Formula, Space group, Method, Largest long-lived d-shell local moment in the paramagnetic state [μ_B], Maximum instantaneous local moment of a d shell [μ_B], Effective mass enhancement
Co2InSc, Cmmm, PBEsol+DMFT, 0.119, 1.397, 1.360
Au8Sc2TiZr, I4/mmm, PBEsol+DMFT, 0.654, 1.718, 1.389